Simulation summary

With PET-OMat-S (machine-learned potential), we obtain for an aluminum-on-silicon substitution (site 2 of 2) in HfO₈Si₂Sn [I4̄m2] (on 1 of 6 sublattice sites) a substitutional energy of 2.15 eV.